Computed values

amorphous Ga-Zn oxide (Ga:Zn = 5:1), Ga atom (bonded to 5 O; 3.54 Å from the defect) at interstitial H (charge +1; as a hydroxyl; nearest metals Ga at 2.4 Å, Ga at 2.4 Å, Ga at 2.8 Å, Zn at 2.9 Å and Ga at 3.0 Å) by r2SCAN meta-GGA (remark: such values missed their lab check; a learned potential made the glass) → ⁷¹Ga C_Q -16.1 MHz, EFG asymmetry parameter η 0.55
amorphous indium gallium zinc oxide with an atomic ratio of In:Ga:Zn = 1:4:1, Ga atom (bonded to 4 O at 1.82 to 1.89 Å) (the lower in coupling of 2 such), sample 6, generated by quenching, no defect introduced by r2SCAN with semicore states (remark: such values missed their lab check; a learned potential made the glass) → ⁷¹Ga C_Q -23.4 MHz